| Formula | Symmetry | System | Theory | Remark | Total spin moment per cell [μ_B] | Maximum atom-resolved spin moment [μ_B] |
|---|---|---|---|---|---|---|
| Y$_3$NO$_3$ | R$\bar{3}$m | neutral vacancy on the Y sublattice (next to 2 N and 4 O), 28 atoms/cell | MGGAC | doubtful: the moment doesn't fit the electron count, so bands are partly filled on this k-mesh | 2.447 | 0.731 |